Simulation summary

TPSS predicts that As4 Bi1 Pt4 Sb3 in #146 has a density of states within about 0.4 eV of the Fermi level of 0.168 states/eV per atom.